Computed values

* Al0.67Sc0.33N with 16.7% cation-site B doping in the layered-hexagonal (h-BN-type) phase, layers held planar, epitaxially strained to the (0001) plane of the wurtzite phase at -3% biaxial strain, single Al24Sc16B8N48 SQS: DFT (LDA) (remark: not checked against measurements) lattice constant a 3.103 Å, lattice constant c 4.902 Å
* Lu-doped zinc-blende Ga0.75Sc0.25N (16.7% of cations replaced), cell and ions relaxed to zero stress, single Ga28Sc12Lu8N48 SQS cell: DFT-PBEsol (remark: not checked against measurements) lattice constant a 4.682 Å
* planar-constrained hexagonal h-AlN with 8.33% of the cations replaced by Ca and 8.33% by Si, epitaxially strained to the (0001) plane of the wurtzite phase at 0% biaxial strain, single Al40Ca4Si4N48 SQS: DFT-r2SCAN (remark: not checked against measurements) lattice constant a 3.145 Å, lattice constant c 4.493 Å
* polar orthorhombic (Pca21) Hf0.5Zr0.5O2 with La on 6.25% of the cation sites, Al on 6.25% of the cation sites and compensating vacancies on 3.12% of the O sites, stress-free, one quasi-random Hf14Zr14La2Al2O62 cell: r²SCAN+rVV10 (remark: not checked against measurements; the polar phase is strongly distorted) lattice constant a 5.256 Å, b 5.063 Å, lattice constant c 5.101 Å
* random hcp Ti0.5Zr0.5 alloy: DFT-r2SCAN lattice constant a 3.106 Å, lattice constant c 4.881 Å, average Ti-Ti nearest-neighbor distance 3.012 Å, mean nearest-neighbour Ti-Zr distance 3.067 Å, average Zr-Zr nearest-neighbor distance 3.141 Å
* polar o-HfO2 with 6.25% of the cations replaced by Ce, (111) film, in-plane biaxial strain +3%, a single quasi-random Hf30Ce2O64 configuration: DFT-PBEsol (remark: not checked against measurements) lattice constant a 5.317 Å, b 5.115 Å, lattice constant c 5.119 Å
* wurtzite GaN co-doped with Ca (8.33% of cation sites) and Si (8.33% of cation sites), cell and ions relaxed to zero stress, single Ga40Ca4Si4N48 SQS cell: DFT-HSE06 (remark: not checked against measurements) lattice constant a 3.209 Å, lattice constant c 5.214 Å
* wurtzite GaN co-doped with Ca (12.5% of cation sites) and Hf (12.5% of cation sites), cell and ions relaxed to zero stress, single Ga36Ca6Hf6N48 SQS cell: DFT-HSE06 (remark: not checked against measurements) lattice constant a 3.319 Å, lattice constant c 5.258 Å
* Au2Be [I4/mmm, no. 139]: RPBE a 2.9398 Å, lattice parameter c 10.4171 Å
* Sc-alloyed AlN in the layered hexagonal phase (layers held flat, 50% Sc on cation sites, ordered in full columns along c), Al24Sc24N48 supercell, zero stress: DFT-r2SCAN lattice constant a 3.492 Å, lattice constant c 4.386 Å
* AlN with 8.33% cation-site La doping in the layered-hexagonal (h-BN-type) phase, layers held planar, epitaxially strained to the (0001) plane of the wurtzite phase at +1% biaxial strain, single Al44La4N48 SQS: DFT-r2SCAN (remark: not checked against measurements) lattice constant a 3.216 Å, lattice constant c 4.676 Å
* layered hexagonal (held flat) AlN with Sc on 41.7% of the cation sites, clamped to the wurtzite phase's (0001) plane at +1% biaxial strain, one quasi-random Al28Sc20N48 cell: DFT (LDA) (remark: not checked against measurements) lattice constant a 3.335 Å, lattice constant c 4.358 Å
* superlattice built from repeated rutile TiO2/SiO2 (100) bilayers, 2 and 1 cation planes in turn, stress-free, space group Pnnm, the ideal rutile cell's axes: DFT-PBEsol (remark: not checked against measurements) a 4.491 Å, lattice constant b 4.474 Å, lattice parameter c 2.849 Å, V_cell/Z 28.62 Å3
* polar orthorhombic (Pca21) ZrO2, (001) film at +2% biaxial strain: DFT-r2SCAN (remark: not checked against measurements) lattice constant a 5.392 Å, b 5.173 Å, lattice constant c 5.043 Å
* rutile phase of TiO2, (001) film with in-plane lattice parameters fixed to those of MoO2, I-4 symmetry, ideal rutile axes ordered a ≤ b: DFT (LDA) (remark: not checked against measurements) a 4.814 Å, lattice constant b 4.814 Å, lattice parameter c 2.848 Å, V_cell/Z 33.00 Å3
* polar o-Hf0.5Zr0.5O2 with 6.25% of the cations replaced by C, cell and ions relaxed to zero stress, single Hf15Zr15C2O64 SQS cell: DFT-r2SCAN (remark: not checked against measurements) lattice constant a 5.263 Å, b 5.062 Å, lattice constant c 5.077 Å
* rs-Ga0.75Sc0.25N with 4.17 cation% In, cell and ions relaxed to zero stress, single Ga34Sc12In2N48 SQS cell: DFT-r2SCAN (remark: not checked against measurements) lattice constant a 4.319 Å
* perovskite-type SrTiO3 in which tantalum replaces 1 of the titanium atoms and nitrogen replaces 1 of the oxygen atoms in 4 formula units, lowest-energy config. found, stress = 0, SG P4, pseudocubic a ≤ b ≤ c: r²SCAN+rVV10 (remark: not checked against measurements) a 3.901 Å, lattice constant b 3.901 Å, lattice parameter c 3.990 Å, V_cell/Z 60.71 Å3, average bond angle at anions shared by neighboring octahedra 170.5 deg
* Gd-doped zinc-blende AlN (16.7% of cations replaced), cell and ions relaxed to zero stress, single Al40Gd8N48 SQS cell: DFT-r2SCAN (remark: not checked against measurements) lattice constant a 4.526 Å
* wurtzite AlN co-doped with Sr (8.33% of cation sites) and Ge (8.33% of cation sites), cell and ions relaxed to zero stress, single Al40Sr4Ge4N48 SQS cell: DFT-HSE06 (remark: not checked against measurements) lattice constant a 3.172 Å, lattice constant c 5.095 Å
* orthorhombic Pca2₁ Hf0.5Zr0.5O2, (001) film, in-plane biaxial strain +3%, a single quasi-random Hf16Zr16O64 configuration: DFT-PBEsol (remark: not checked against measurements) lattice constant a 5.400 Å, b 5.185 Å, lattice constant c 4.972 Å
* SrTiO3 with the perovskite structure, (110) film at +1% biaxial strain, space group Cc, pseudocubic axes a ≤ b: r²SCAN+rVV10 (remark: not checked against measurements; its symmetry isn't settled) a 3.905 Å, lattice constant b 3.905 Å, lattice parameter c 3.936 Å, V_cell/Z 60.01 Å3, average bond angle at anions shared by neighboring octahedra 172.4 deg, greatest deviation of any interaxial angle from 90° 0.9 deg
* rock salt Al0.67Sc0.33N with compensating vacancies on 2.08% of the cation sites and compensating vacancies on 2.08% of the N sites, cell and ions relaxed to zero stress, single Al31Sc16N47 SQS cell: DFT-PBEsol lattice constant a 4.222 Å
* planar-constrained hexagonal h-GaN with 16.7% of the cations replaced by Zn and 16.7% by Zr, cell and ions relaxed to zero stress, single Ga32Zn8Zr8N48 SQS cell: DFT-r2SCAN (remark: not checked against measurements) lattice constant a 3.395 Å, lattice constant c 4.744 Å